silver thioaluminate (space group P3m1, trigonal), cobalt replacing silver, 11.1% Co-doped / DFT (PBEsol) / net spin moment of the cell: 2 μB / largest spin moment on one atom: 1.648 μB
Zr4S7Se (space group P3m1), Ta substituting for Zr (site 2 of 4), 1 in 12 / vdW-DF-cx (remark: doubtful) / net spin moment of the cell: 0.167 μB / largest spin moment on one atom: 0.056 μB
PuAl2 (space group Fd-3m, cubic), lanthanum replacing plutonium, 1 out of 16 / GAM (remark: doubtful: the moment doesn't fit the electron count, so bands are partly filled on this k-mesh) / net spin moment of the cell: 5.282 μB / largest spin moment on one atom: 5.332 μB
CsRbMgSn (space group Amm2, orthorhombic), neutral magnesium-on-tin antisite (site 1 of 2), cell size N_atoms = 32 / DFT-LDA / net spin moment of the cell: 0.000 μB / largest spin moment on one atom: 0.000 μB